DFT results

PBEsol predicts that germanium incorporated on the phosphorus sublattice (Ge_P) in trigonal calcium zinc phosphide CaZn₂P₂ [P3̄m1] (sublattice concentration 1/12) has an energy of substitution of 1.54 eV.

optPBE-vdW gives a neutral N interstitial in Hf4ZrTiN6 [P3] (36-atom cell) a density of states within about 0.4 eV of the Fermi energy of 0.267 states/eV per atom.

PBEsol gives monoclinic gallium aluminum arsenide Ga₂AlAs₃ [C2] an enthalpy of formation of -0.35 eV per atom.

BLYP predicts that the (100) surface of D022 VPd3 [I4/mmm] (5.7 Å film) (remark: not the ground state) has a magnetization M of 0.52 μB per atom.

PBEsol predicts that arsenic incorporated on the germanium sublattice (As_Ge) in calcium metagermanate perovskite [Pnma] (sublattice concentration 1/8) has an energy of substitution of 2.39 eV.

PBEsol gives a neutral barium-site vacancy (V_Ba) in cubic ordered Ba₀.₅Sr₀.₅Al₂ [F4̄3m] (calculated in a cell of 24 atoms) a density of states within about 0.4 eV of the Fermi energy of 0.539 states/eV per atom.

PET-OMat-S (machine-learned potential) predicts that Pt2PdNi6 [P42/mnm] (remark: without LO-TO splitting) has a maximum zone-center phonon frequency (no LO-TO splitting) of 247 1/cm.

HSE06 predicts that cobalt incorporated on the palladium sublattice (Co_Pd) in tetragonal intermetallic Nb₂MnPd [P4/mmm] (sublattice concentration 1/8) has an energy of substitution of 1.93 eV.